| crystal | symmetry | case | method | frequency of the most intense IR-active phonon from 950 to 1250 cm⁻¹ [cm^-1] | integrated molar absorption coefficient of the strongest IR line from 950 to 1250 cm⁻¹ [km/mol per formula unit] | ΣI_IR/V (950–1250 cm⁻¹) [km/mol per Å³] | relative contribution of the most intense infrared peak in the range 950–1250 cm⁻¹ to the total intensity of the whole spectrum [%] | frequency of the highest optical mode at q = 0 neglecting LO–TO splitting [cm^-1] |
|---|---|---|---|---|---|---|---|---|
| SmBiB2O6 | P-1 | window: 950 1250 | r²SCAN | 958 | 1175 | 19.70 | 11 | 1162 |